First-principles data

With PET-OMAD-S (machine-learned potential), we obtain for a neutral Ti interstitial in TiNbAlC (P-3m1) (32-atom cell, from the pure elements) a defect formation enthalpy ΔH_f of 2.81 eV.

With LDA+U, we obtain for Ba2CaPbTi4O12 (Fmm2) a hole effective mass (harmonic mean over directions) of 1.327 m_e.

Calculations on the (100) surface of BaIrRhSi2 (I-4m2) (thickness t = 6.1 Å) with r²SCAN yield a mean density of states in a window of roughly ±0.2 eV centred on E_F of 0.499 states/eV per atom.

With optPBE-vdW, we obtain for ordered Mo0.5W0.5SiGe (Cmmm) (remark: doubtful: it includes the strain energy of another functional's geometry) an energy of mixing ΔE_mix (reference states: MoSiGe and WSiGe, both in space group Cmmm) of 0.812 meV/atom.

With GGA-PBEsol, we obtain for the (110) surface of CsYHgSe3 (Cmcm) (thickness t = 8.1 Å) an ionization energy of 5.27 eV.

With PET-OMAD-S (machine-learned potential), we obtain for SrMg2PtIn (I4mm) a volume of 24.2 Å³ per atom.

Calculations on V_S^0 in a sheet of PtS2 (cell size N_atoms = 36) with HSE12 (remark: doubtful) yield an EA of 4.76 eV.

With r²SCAN+rVV10, we obtain for the (110) surface of VMnRuCo (F-43m) (thickness t = 8.2 Å) (remark: doubtful) a magnetic moment of 1.07 μB per atom.

Calculations on the (101) surface of Y3Pt2Ni (P4/mmm) (thickness t = 13.0 Å) with r²SCAN+rVV10 yield a surface energy per unit area of 1.69 J/m2.

With r²SCAN, we obtain for ordered Na0.8Li0.2I (Immm) a formation energy from the elements of -1.57 eV per atom.

Calculations on Bi_Sn (site 1 of 3) in ordered Sn0.375Si0.625 (Pm) (1 of 12 replaced) with HSE yield a calculated largest energy gap near the Fermi level of 0.516 eV and a calculated energy gap between occupied and unoccupied states of 0.000 eV.

With r²SCAN, we obtain for Li3PSO3 (Cm) a formation energy from the elements of -2.18 eV per atom.

Calculations on MgMnBi2S4Cl2 (C2/m) with r²SCAN (remark: not the ground state) yield a unit cell dimension a of 12.53 Å, a length of lattice vector b of 3.864 Å and a unit cell dimension c of 9.465 Å.

Calculations on a two-dimensional crystal of SnPtO4 (C2/m) (number of layers: 2) with HSE06+D3 yield a calculated E_gap of 3.87 eV.

Calculations on ScAg3Zn8 (P3m1) with HSE yield a volume of 16.0 Å³ per atom.

With PET-OMat-S (machine-learned potential), we obtain for the (10-10) surface of Sc3AgAl3Ge2 (P-62m) (thickness t = 11.7 Å) a surface energy per unit area of 1.09 J/m2.

Calculations on the (110) surface of AuSnBi (F-43m) (thickness t = 4.8 Å) with GGA-PBEsol yield a surface energy per unit area of 0.46 J/m2.

Calculations on Na_Ca (site 2 of 2) in CaBiO3 (R3) (with 25% sodium) with DD-RSH-CAM (remark: doubtful) yield a net magnetic moment of the simulation cell (spin only) of 0.500 Bohr magnetons and a largest single-site spin moment (m_max) of 0.106 Bohr magnetons.

With vdW-DF, we obtain for HfZrPt2AlBi (I-4) a calculated E_gap of 0.94 eV.

Calculations on Ag_Pd in MgScPd4Ga2 (P4/mmm) (1 of 16 replaced) with r²SCAN+rVV10 yield a mean density of states in a window of roughly ±0.4 eV centred on E_F of 0.426 states/eV per atom.

With r²SCAN+rVV10, we obtain for Ag_Ni in TaNi (P63/mmc) (1 of 18 replaced) a substitution energy E_sub of 1.85 eV.

With optPBE-vdW, we obtain for La2NTe (Cccm) a mean density of states in a window of roughly ±0.4 eV centred on E_F of 0.539 states/eV per atom.

Calculations on MgAl2O4 (Cmcm) with RS-DDH yield a calculated largest energy gap near the Fermi level of 8.601 eV and a calculated energy gap between occupied and unoccupied states of 8.601 eV.

Calculations on V_Sc^0 in MgScZn3 (P21/m) (cell size N_atoms = 40) with r²SCAN yield a mean density of states in a window of roughly ±0.4 eV centred on E_F of 0.467 states/eV per atom.